Simulation summary

the (10-11) trigonal PdCu2Be3 surface in P-3m1, trigonal was studied in r²SCAN, where its γ_surf equals 2.02 J/m2.

the (11-26) rhombohedral Sr3Ir2O9 surface in R-3c, rhombohedral was studied in r²SCAN, where its γ_surf equals 0.68 J/m2.

Within r²SCAN, the (001) surface of Ta2FeOsAl2 in Cmcm is found to have a γ_surf of 2.63 J/m2.

the (211) orthorhombic tantalum monoboride surface in Pnma, orthorhombic was studied in r²SCAN, where its γ_surf equals 3.47 J/m2.